First-principles data

We ran DFT-r2SCAN on an O vacancy holding one H (charge 0; as H on metal; the missing O was bonded to 2 In and 1 Ga; nearest metals Ga at 1.7 Å, In at 2.7 Å, Zn at 3.3 Å, Ga at 3.3 Å and In at 3.4 Å) in amorphous InGaZnO4 of low density (4.75 g/cm³) (remark: not checked against measurements; a learned potential made the glass) and found that its standard deviation of the whole ESR pattern from In, Ga and H hyperfine splittings is 718.1 mT, its standard deviation of the whole ESR pattern from In, Ga and H hyperfine splittings (without the nucleus that adds most) is 11.6 mT and its participation ratio of the spin (as a share of a cell of about 170 atoms) is 0.018.